r²SCAN-D4//ωB97X-D3(BJ) gives the gas-phase dissociation SiH2(NEt2)2 → SiH(NEt2)2 + H (remark: not checked against measurements) a bond dissociation energy at 0 K of 3.71 eV.

r²SCAN gives an O atom (bonded to 2 In and 1 Ga; 2.65 Å from the defect) at an O vacancy (charge +2; the missing O was bonded to 3 In and 1 Ga; nearest metals In at 2.2 Å, Ga at 2.3 Å, In at 2.5 Å, In at 2.6 Å and Ga at 3.8 Å) in a-InGaO (In:Ga = 1:1) (remark: not checked against measurements; a learned potential made the glass; without the cell's charged background, about 0.2 eV higher per unit of positive charge; with the core hole its sign may differ) an initial-state O 1s binding-energy shift (relative to its element's mean in the defect-free film) of 0.06 eV and an initial-state O 1s binding-energy shift (relative to the same atom without the defect) of 0.49 eV.

RPBE//r²SCAN+rVV10 predicts that the reaction Ga(hfac)3* → Ga vacancy + Ga(hfac)3(g) at a top Ga atom (originally bonded to 3 F and 2 O) on fluorinated β-Ga2O3(010), with 11.6 F per nm² (1.37 nm² cell) (remark: not checked against measurements; a state may be metastable; crowded by its periodic images; the surface is metastable, as it has a lower form) has a desorption energy of the etch product of -2.28 eV.

transition-state theory on HSE06-D3(BJ)//r²SCAN+rVV10 gives the reaction O-H* + Ru(PhEt)(Et-chd) → O-Ru(PhEt)(Et-chd·H)* (Ru(PhEt)(Et-chd) = (1-ethyl-1,4-cyclohexadiene)(ethylbenzene)ruthenium) at a full inhibitor layer of trimethoxy(propyl)silane (bound by Si(nPr)(OMe)3 + H* → SiC5H13O2* + CH4O; 2.8 per nm²), less one molecule per cell, on amorphous SiO2 with 4.1 OH/nm² (supercell area 1.45 nm², p_gas = 10 Pa) (remark: not checked against measurements; from a constrained structure, not a true saddle; one patch of a glass that a learned potential made; the slab has a lower form; with estimated vibrations) a Arrhenius activation energy of the reaction from the adsorbed state (250 °C) of 2.49 eV, a log10 of the rate constant of the reaction from the adsorbed state in s⁻¹ (250 °C) of -11.0, a log10 of the reverse rate constant in s⁻¹ (250 °C) of 2.4 and a log10 of the forward rate per site in s⁻¹, ignoring the reverse reaction (250 °C) of -17.2.